At the MS0 level, Zr3PdPtNiAl3 (space group P-6, #174) shows an electronic density of states near the Fermi level (within about 0.4 eV) of 0.480 states/eV per atom.

According to HSE06, a neutral bromine vacancy (site 2 of 2) in AgMnBr3 (space group C2/m, #12) (30-atom cell) has a calculated maximum bandgap in the neighbourhood of the Fermi energy of 1.983 eV, a calculated gap between the highest occupied and lowest unoccupied levels of 0.638 eV, a net spin magnetic moment per cell of 29 Bohr magnetons and a maximum site-projected spin moment of 4.551 Bohr magnetons.

At the PBEsol level, K2I3Br (space group C2/m, #12) shows a ΔEf of -1.1 eV/atom.

According to WC, the (010) surface of CrPd2Au6 (space group C2/m) (6.0 Å film) (remark: not the ground state) has an electronic density of states near the Fermi level (within about 0.2 eV) of 0.467 states/eV per atom and a maximum site-projected spin moment of 4.222 Bohr magnetons.

At the rVV10 level, phosphorus on the selenium site (site 1 of 2) in NbWS3Se (space group P3m1, #156) (25% P) shows an electronic density of states near the Fermi level (within about 0.4 eV) of 0.498 states/eV per atom.

According to HSE06, magnesium on the bismuth site in Bi2Ge3O9 (space group P6_3/m, #176) (1 in 4) (remark: doubtful) has a net spin magnetic moment per cell of 1 Bohr magnetons.

According to r2SCAN, Sc2Rh3Ga (space group P-3m1, #164) has an electronic density of states near the Fermi level (within about 0.4 eV) of 0.272 states/eV per atom.

At the HSE03+SOC level, a (100)-oriented surface of Pt4CuSn (space group C2/m, #12) (8.8 Å film) shows a calculated band-gap energy of 0.0 eV.